DFT results

* interface model of orthorhombic Hf0.5Zr0.5O2(100) on a-SiO2, O atom (bonded to 1 Si at 1.62 Å, 1 Hf at 2.14 Å and 1 Zr at 2.22 Å; 2.6 Å from the defect's centre; at the interface) at an O vacancy with added N (charge -1; 0.3 Å into the orthorhombic Hf0.5Zr0.5O2 from the interface) in a stack: HSE (remark: one small model of the interface; the alloy is an ordered stand-in) IAO atomic charge of oxygen in the electronic ground state -0.85 e
* HfO2/SiO2 on Si0.5Ge0.5(001) strained to Si, O atom (bonded to 3 Hf at 2.08 to 2.16 Å; 4.3 Å into the amorphous HfO2 from the SiO2/HfO2 interface nearest the channel's upper face) in a stack: HSE (remark: one small model of the interface; the alloy is an ordered stand-in) IAO atomic charge of oxygen in the electronic ground state -0.79 e
* monoclinic HfO2(001) on amorphous SiO2, O atom (bonded to 1 Al at 1.90 Å and 2 Hf at 2.15 to 2.19 Å; bonded to the added Al; 1.8 Å into the monoclinic HfO2 from the interface) at an O vacancy with 2 Al in place of 2 Hf beside it (charge -2; 1.3 Å into the monoclinic HfO2 from the interface) in a stack: HSE (remark: one small model of the interface; includes a wider rearrangement of the stack) IAO atomic charge of oxygen in the electronic ground state -0.83 e
* SiO2 on 4H-SiC(1-100), O atom (bonded to 3 Si at 1.83 to 1.85 Å; 4.0 Å from the defect's centre; 1.3 Å into the 4H-SiC from the interface) at interstitial C (charge +2; 1.6 Å into the amorphous SiO2 from the interface) in a stack: HSE (remark: one small model of the interface; includes a wider rearrangement of the stack; atoms move off their sites) IAO atomic charge of oxygen in the electronic ground state -0.78 e